Crystal, Space group, Theory, Formation energy [eV/atom], measured
Ni₂HfSb, "P6₃/mmc, #194", DFT-r2SCAN, -0.5, -
cotunnite-type CaF₂, -, r²SCAN+rVV10, -4.3, "CaF2 (Fm-3m): formation enthalpy = -1228 kJ/mol, or -4.2425 eV/atom (298 K)"
Ca₂Pb₃O₈, "R3̄m, #166", DFT-r2SCAN, -1.7, -
FeCo₆Ga₃, "P2₁/m, #11", DFT-r2SCAN, -0.1, -
ZnGaPS, "R3m, #160", r²SCAN+rVV10, -0.7, -
ScCrC₂, "P6₃/mmc, #194", r²SCAN+rVV10, -0.4, -
V₆Cr₅Co, "Immm, #71", r²SCAN+rVV10, 0.0, -
Zr4Ag, I4/mmm, DFT-r2SCAN, 0.0, -
La₂SnSe, "I4₁/amd, #141", r²SCAN+rVV10, -1.6, -
ordered Bi₂Se₁.₅S₁.₅, "Pmc2₁, #26", r²SCAN+D4, -0.4, -
Ba₄P₂O, "Cmce, #64", r²SCAN+rVV10, -1.7, -
Ge₃Te₂Se, "P3̄m1, #164", r²SCAN+rVV10, -0.1, -